monoclinic SnPtS<sub>2</sub>Se<sub>2</sub> [C2/m] was studied in PBE+D3(BJ), where its calculated density equals 6.982 g/cm³, its average nearest-neighbour interatomic distance equals 2.470 Å, its cell parameter a equals 12.24 Å, its unit-cell parameter b equals 3.732 Å, its cell parameter along the c axis equals 6.417 Å and its conventional unit cell angle β equals 119.6 degrees.

Within DFT-PBEsol, tetragonal Ti<sub>2</sub>NbN<sub>3</sub> [I4/mmm] is found to have a calculated density of 6.557 g/cm³, an average nearest-neighbour interatomic distance of 2.093 Å, a cell parameter a of 3.023 Å, a cell parameter along the c axis of 12.78 Å and a mean Nb-site bond distance (CN = 6) of 2.148 Å.

Within DFT-PBEsol, La2PdPtSi4 [Amm2] is found to have a calculated density of 7.378 g/cm³, an average nearest-neighbour interatomic distance of 2.608 Å, a cell parameter a of 6.534 Å, a unit-cell parameter b of 4.094 Å, a cell parameter along the c axis of 11.64 Å and a mean Pt-site bond distance (CN = 6) of 2.498 Å.

Experiment gives Sn (I41/amd) a density of 7.287 g/cm³ (298 K) and a = 5.831 Å (β tetragonal). Within DFT-PBE, beta-elemental tin [I4<sub>1</sub>/amd] is found to have a calculated density of 6.949 g/cm³, an average nearest-neighbour interatomic distance of 3.073 Å, a cell parameter a of 5.930 Å, a cell parameter along the c axis of 3.226 Å and a minimum nearest-neighbour distance for Sn of 3.073 Å.

Within DFT-PBE, orthorhombic CdMgHg<sub>2</sub>STe<sub>3</sub> [Aem2] is found to have a calculated density of 5.945 g/cm³, an average nearest-neighbour interatomic distance of 2.697 Å, a cell parameter a of 9.133 Å, a unit-cell parameter b of 9.102 Å and a cell parameter along the c axis of 12.80 Å.

Within DFT-PBE, tetragonal BaPbSn<sub>2</sub>O<sub>6</sub> [P4/mmm] (P4/mmm ordered phase, 33% dissimilar pairs) is found to have a calculated density of 7.834 g/cm³ and an average nearest-neighbour interatomic distance of 2.244 Å.

trigonal Ge<sub>3</sub>C [P3m1] was studied in DFT-PBE, where its calculated density equals 5.370 g/cm³, its average nearest-neighbour interatomic distance equals 2.167 Å, its cell parameter a equals 3.664 Å, its cell parameter along the c axis equals 12.23 Å and its mean C-site bond distance (CN = 4) equals 2.150 Å.

Within rev-vdW-DF2, hexagonal MoReS<sub>4</sub> [P-6m2] is found to have a calculated density of 6.426 g/cm³, an average nearest-neighbour interatomic distance of 2.408 Å, a cell parameter a of 3.175 Å, a cell parameter along the c axis of 12.15 Å and a mean Mo-site bond distance (CN = 6) of 2.413 Å.

cubic Zn<sub>2</sub>SSe [F-43m] was studied in DFT-PBEsol, where its calculated density equals 4.827 g/cm³, its average nearest-neighbour interatomic distance equals 2.357 Å and its cell parameter a equals 11.00 Å.

trigonal TiSn<sub>2</sub>C<sub>3</sub> [P3m1] was studied in DFT-PBEsol, where its calculated density equals 6.232 g/cm³, its average nearest-neighbour interatomic distance equals 1.962 Å, its cell parameter a equals 3.107 Å, its cell parameter along the c axis equals 10.24 Å and its first-shell ⟨d⟩ at the Sn site equals 2.807 Å.

rhombohedral ZnNiC<sub>2</sub>O<sub>6</sub> [R-3] was studied in DFT-PBE, where its calculated density equals 4.255 g/cm³, its average nearest-neighbour interatomic distance equals 1.462 Å, its cell parameter a equals 4.680 Å, its cell parameter along the c axis equals 15.07 Å and its mean Zn-site bond distance (CN = 6) equals 2.144 Å.

Within rVV10, W3MoSe8 [P-6m2] is found to have a calculated density of 8.285 g/cm³, an average nearest-neighbour interatomic distance of 2.572 Å, a cell parameter a of 3.353 Å, a cell parameter along the c axis of 26.34 Å and a mean Se-site bond distance (CN = 3) of 2.572 Å.

Within DFT-PBEsol, rock-salt cerium monotelluride ((001) in-plane biaxial strain of -0.75%) is found to have a calculated density of 7.456 g/cm³, an average nearest-neighbour interatomic distance of 3.093 Å, a distance from cerium to the closest atom in its first coordination shell of 3.093 Å, a distance from Ce to its farthest first-shell neighbor of 3.117 Å and a strain component in the direction normal to (001) of 0.021 %.

hexagonal Ti<sub>2</sub>PSn [P6<sub>3</sub>/mmc] was studied in DFT-PBEsol, where its calculated density equals 5.824 g/cm³, its average nearest-neighbour interatomic distance equals 2.509 Å, its cell parameter a equals 3.444 Å, its cell parameter along the c axis equals 13.63 Å and its mean P-site bond distance (CN = 6) equals 2.383 Å.

triclinic TaNb<sub>3</sub>P<sub>4</sub> [P1] (P1 ordered phase, 38% dissimilar pairs) was studied in DFT-PBE, where its calculated density equals 7.595 g/cm³, its average nearest-neighbour interatomic distance equals 2.538 Å, its cell parameter a equals 6.183 Å, its unit-cell parameter b equals 6.683 Å and its cell parameter along the c axis equals 7.471 Å.

Within DFT-PBE, YLuAl6O12 [#1] is found to have a calculated density of 4.567 g/cm³, an average nearest-neighbour interatomic distance of 1.840 Å, a cell parameter a of 6.248 Å, a unit-cell parameter b of 6.415 Å, a cell parameter along the c axis of 6.683 Å and a mean Lu-site bond distance (CN = 6) of 2.196 Å.

Within DFT-PBEsol, rhombohedral NiMn [R-3m] (remark: doubtful) is found to have a calculated density of 9.108 g/cm³, an average nearest-neighbour interatomic distance of 2.429 Å, a cell parameter a of 2.429 Å, a cell parameter along the c axis of 12.16 Å and a mean Mn-site bond distance (CN = 12) of 2.447 Å.

Within DFT-PBE, hexagonal Fe<sub>3</sub>TlS<sub>3</sub> [P6<sub>3</sub>/m] is found to have a calculated density of 5.805 g/cm³, an average nearest-neighbour interatomic distance of 2.427 Å, a cell parameter a of 8.647 Å, a cell parameter along the c axis of 4.135 Å and a mean S-site bond distance (CN = 4) of 2.312 Å.

tetragonal Ca<sub>2</sub>AuScO<sub>4</sub> [P4/mmm] was studied in DFT-PBE, where its calculated density equals 5.662 g/cm³, its average nearest-neighbour interatomic distance equals 2.231 Å, its cell parameter a equals 4.218 Å, its cell parameter along the c axis equals 6.366 Å and its mean Sc-site bond distance (CN = 4) equals 2.109 Å.

Within DFT-PBEsol, Ta3VSe10 [P-4] is found to have a calculated density of 6.487 g/cm³, an average nearest-neighbour interatomic distance of 2.339 Å, a cell parameter a of 8.362 Å, a cell parameter along the c axis of 5.065 Å and a first-shell ⟨d⟩ at the Se site of 2.403 Å.

tetragonal SnSiO<sub>4</sub> [P-42<sub>1</sub>m] was studied in DFT-PBE, where its calculated density equals 5.722 g/cm³, its average nearest-neighbour interatomic distance equals 1.847 Å, its cell parameter a equals 4.525 Å, its cell parameter along the c axis equals 5.975 Å and its mean Si-site bond distance (CN = 6) equals 1.840 Å.

L11 PdAg [R-3m] was studied in DFT-PBE, where its calculated density equals 10.85 g/cm³, its average nearest-neighbour interatomic distance equals 2.849 Å, its cell parameter a equals 2.849 Å, its cell parameter along the c axis equals 14.00 Å and its mean Pd-site bond distance (CN = 12) equals 2.852 Å.

Measurements on NiMnSb (C1_b half-Heusler, F-43m) find a density of 7530 kg/m³. Within DFT-PBE, NiMnSb [I-4m2] (remark: not the ground state) is found to have a calculated density of 7.502 g/cm³, an average nearest-neighbour interatomic distance of 2.567 Å, a cell parameter a of 4.208 Å, a cell parameter along the c axis of 5.884 Å and a mean Ni-site bond distance (CN = 8) of 2.567 Å.

Within rVV10, trigonal Sr<sub>2</sub>Bi<sub>2</sub>Te<sub>5</sub> [P-3m1] is found to have a calculated density of 5.947 g/cm³, an average nearest-neighbour interatomic distance of 3.216 Å, a cell parameter a of 4.879 Å, a cell parameter along the c axis of 16.68 Å and a mean Sr-site bond distance (CN = 3) of 3.173 Å.